{"compound": "(101)-oriented alpha-cristobalite SiO2 with 4.9 Q3 Si-OH surface sites per nm²", "system": "band of the bend of OH bonded to Si (one mode per cell) at the reacting site after the step O-H* + Hf(OEt)4 → O-Hf(OEt)3* + EtOH, 1.6 nm² cell", "method": "r²SCAN+rVV10", "remark": "not checked against measurements; the product may have lower forms", "IR intensity per cell with the field normal to the surface [km/mol]": 6.6}
{"compound": "reaction Al(EtCp)(CH3)* → Al(EtCp)* + CH3* on Al/Co-terminated CoAl(110)", "method": "harmonic transition-state theory on r²SCAN+rVV10//rev-vdW-DF2", "remark": "the same calculation in rev-vdW-DF2 missed its lab check on barriers; an adsorbate's ring lies on the surface, and has nearly left its metal; a much lower path may exist; the slab's lower magnetic state isn't used", "log10 of the rate constant of the forward reaction in s⁻¹ at 200 °C": -4.5, "log10 of the rate constant of the forward reaction in s⁻¹ at 300 °C": -1.7, "log10 of the rate constant of the forward reaction in s⁻¹ at 400 °C": 0.2}
{"compound": "cubic diamond (C)", "system": "Sn(C)–O(C) center, charge -1, spin 1/2, about C1 symmetry, nucleus: C with 3 C at 1.48 to 1.54 Å and 1 Sn at 2.22 Å, 2.97 Å from the atom with the most spin", "method": "DD-PBE0 on HSE06 geometries", "carbon-13 contact hyperfine coupling [MHz]": 27.0, "¹³C anisotropic hyperfine parameter b (A∥ = a + 2b) [MHz]": 5.26, "integrated spin magnetization in the atom's Voronoi volume [electrons]": 0.042}
{"compound": "amorphous In-Zn oxide (In:Zn = 1:5)", "system": "O atom (bonded to 1 In and 3 Zn; 3.29 Å from the defect) at an O vacancy (charge 0; the missing O was bonded to 1 In and 3 Zn; nearest metals Zn at 1.7 Å, In at 1.8 Å, Zn at 2.1 Å, Zn at 2.2 Å and Zn at 3.2 Å)", "method": "LAK on r²SCAN geometries", "remark": "such values missed their lab check; a learned potential made the glass; includes a lasting rearrangement of the glass", "oxygen-17 quadrupolar coupling C_Q [MHz]": -1.81}
{"compound": "Ti2AlN", "space_group": "P63/mmc, hexagonal", "system": "MAX-phase structure, in tension along [0001], other stresses relaxed", "method": "r²SCAN", "elastic modulus E in the small-strain limit [GPa]": 270}
{"compound": "melt-quenched amorphous InGaZnO4 (quench rate 270 K/ps)", "system": "O atom (neighbours Zn at 1.94 Å (which has 4 O), Zn at 2.05 Å (4 O), In at 2.07 Å (5 O), Zn at 2.13 Å (4 O); 1.94 Å from the defect) at an O vacancy (charge +2; the missing O was bonded to 1 In, 1 Ga and 1 Zn; nearest metals Zn at 1.9 Å, In at 2.2 Å, Zn at 2.5 Å, Ga at 3.1 Å and Zn at 3.4 Å), 1 eV broadening, energy scale calibrated to ZnO's measured peak", "method": "r²SCAN with a full core hole", "remark": "not checked against measurements; a learned potential made the glass; includes a lasting rearrangement of the glass", "O K-edge σ_abs at peak 1 of 4 [Mb]": 1.15, "oxygen K-edge photoabsorption cross section at peak 2 of 4 [Mb]": 0.57, "peak absorption cross section σ_peak at the oxygen K edge (3rd peak out of 4) [Mb]": 0.58, "O K-edge XAS peak cross-section (peak 4 of 4) [Mb]": 0.46}
{"compound": "the reaction Al(N(CH3)2)(iPr-amd)* → Al(N(CH3)2)* + iPr-amd* on Al/Cu-terminated θ-CuAl2(101)", "system": "iPr-amd: N,N'-diisopropylacetamidinate", "method": "r²SCAN+rVV10//rev-vdW-DF2", "remark": "the same calculation in rev-vdW-DF2 missed its lab check; the saddle has no imaginary mode on a rigid slab; the surface itself rearranges; the barrier may be too low, as DFT didn't follow the whole path; DFT didn't follow the whole path", "activation energy from the adsorbed reactant [eV]": 2.13}
{"compound": "InP", "space_group": "F-43m, cubic", "system": "ordered Mg-for-In substitution (1 per 8 In sites), neutral In7MgP8 cell of symmetry F-43m, in shear on (111) along [11-2], other stresses relaxed", "method": "r²SCAN", "remark": "on a k-mesh that may miss the band edges", "theoretical energy gap between the highest occupied and lowest unoccupied states at 17.5% shear strain (vanishing if the guest species supplies carriers) [eV]": 0.00, "theoretical energy gap between the highest occupied and lowest unoccupied states at 21% shear strain (vanishing if the guest species supplies carriers) [eV]": 0.00, "theoretical energy gap between the highest occupied and lowest unoccupied states at 24.5% shear strain (vanishing if the guest species supplies carriers) [eV]": 0.00, "theoretical energy gap between the highest occupied and lowest unoccupied states at 28% shear strain (vanishing if the guest species supplies carriers) [eV]": 0.00, "theoretical energy gap between the highest occupied and lowest unoccupied states at 31.5% shear strain (vanishing if the guest species supplies carriers) [eV]": 0.00, "theoretical energy gap between the highest occupied and lowest unoccupied states at 35% shear strain (vanishing if the guest species supplies carriers) [eV]": 0.00}
{"compound": "amorphous InZnO_x (In/Zn = 5/1)", "system": "In atom (bonded to 6 O; to 7 O without the defect; 3.50 Å from the defect) at an O vacancy with one H 2.1 Å away (charge -1; as H on metal; the missing O was bonded to 3 In; the metals nearest to the vacant site are In at 1.7 Å, In at 1.8 Å, In at 2.2 Å, In at 3.6 Å and In at 3.9 Å)", "method": "r²SCAN", "remark": "not checked against measurements; a learned potential made the glass; the structure isn't a minimum in HSE06; metals trap two of the electrons, and in HSE06 such forms are almost never as stable as charge +1; without the cell's charged background, about 0.2 eV higher per unit of positive charge; with the core hole its sign may differ", "initial-state In 1s binding energy relative to the average for indium in the defect-free film [eV]": -0.14, "initial-state In 1s core-level shift (CLS) from the same atom's binding energy in the pristine structure [eV]": -0.09}
{"compound": "monoclinic Ga2O3", "system": "Br(O), threefold (two octahedral Ga neighbors) O site, charge +1, no free-carrier scattering, 1e20 defects/cm³", "method": "PBEsol (partly with r²SCAN force constants) + T-matrix and Boltzmann transport", "remark": "the same calculation in r2SCAN missed its lab check on dopants that give free carriers", "⟨τph-def⁻¹⟩ at 1.5 THz (mass difference only) [ns⁻¹]": 0.47, "⟨τph-def⁻¹⟩ at 2 THz (mass difference only) [ns⁻¹]": 2.2, "⟨τph-def⁻¹⟩ at 3 THz (mass difference only) [ns⁻¹]": 33, "⟨τph-def⁻¹⟩ at 4 THz (mass difference only) [ns⁻¹]": 26, "⟨τph-def⁻¹⟩ at 6 THz (mass difference only) [ns⁻¹]": 26}
{"compound": "a-SiBCN containing 8 at.% H (Si28B24N54C8H10 cell)", "system": "reaction B-N + HBr → B-Br + H-N of one molecule with one B-N bond, mean over 3 typical bonds", "method": "PBE0-D3(BJ) on r²SCAN+rVV10 geometries", "remark": "the same calculation in r2SCAN+rVV10 missed its lab check on reaction energies; the glass is a bond-switching model; this glass's gap and easiest reactions may be those of defects; many such bonds gave no path; at some sites the attacked bond doesn't fully break", "reaction energy ΔE referenced to the isolated molecule and the bare glass, negative if favorable [eV]": -0.06}
{"compound": "isolated Nb adatom at the A-type step (square microfacet) of Os(0001)", "method": "transition-state theory on RPBE with r²SCAN+rVV10's prefactor", "remark": "the same calculation in r2SCAN+rVV10 missed its lab check on barriers; the prefactor is assumed, and may be tenfold off", "Γex per path for step descent at 25 °C [s⁻¹]": 0.012, "Γex per path for step descent at 100 °C [s⁻¹]": 9.4, "Γex per path for step descent at 250 °C [s⁻¹]": 19000, "Γex per path for step descent at 400 °C [s⁻¹]": 1.2e+06}
{"compound": "monoclinic HfO2", "system": "v(O)–S(O) center, charge -1, spin 1/2, on the O site with 3 Hf at a mean 2.08 Å and the O site with 3 Hf at a mean 2.08 Å, about C1 symmetry, nucleus: Hf with 7 O at 2.05 to 2.24 Å, 3.49 Å from the atom with the most spin", "method": "PBEsol on HSE06 geometries", "remark": "this charge is never the stable one", "integrated spin magnetization in the atom's Voronoi volume [electrons]": 0.017}
{"compound": "clean GaN(000-1)-2×2 with Ga adatoms", "system": "neutral P atom on N's site, 1.05 nm² cell", "method": "r²SCAN+rVV10", "mean length of the P atom's bonds to the host (in the top atomic layer (a site that bears an adatom)) [Å]": 2.34, "mean bond length of P to its host neighbors at a threefold site in the outermost layer [Å]": 2.26, "bond length averaged over all bonds from a third-atomic-layer P atom to the host lattice [Å]": 2.28, "mean host–P bond length, layer 5 [Å]": 2.21}
{"compound": "the reaction CH3CH(CH3)OH* → CH3CH(CH2)OH* + H* on Ru(0001) precovered with 1.9 (Cp) per nm²", "system": "1.59 nm² cell", "method": "harmonic transition-state theory on rev-vdW-DF2", "remark": "this method missed its lab check on clean surfaces' barriers; may be too fast, as any rise to the separated fragments isn't counted", "log10 of the rate constant of the forward reaction in s⁻¹ at 200 °C": 6.2, "log10 of the rate constant of the forward reaction in s⁻¹ at 300 °C": 7.2, "log10 of the rate constant of the forward reaction in s⁻¹ at 400 °C": 7.9}
{"compound": "OH-terminated anatase TiO2(001) (4.7 terminal OH nm⁻²)", "system": "C atom (in CHO2; bonded to H and 2 O) of the adsorbed product of the step OH* + HCOOH → O2CH* + H2O, coverage 0.78 per nm²", "method": "HSE06 ΔSCF on r²SCAN+rVV10 geometries", "remark": "the real surface's full reconstruction is left out; the product may have lower forms; less sure, as electrons probably drifted into a level that the hole pulls down", "binding energy Eb of the carbon 1s level with respect to the vacuum level of the surface without adsorbates (calibrated to one measured line) [eV]": 295.08}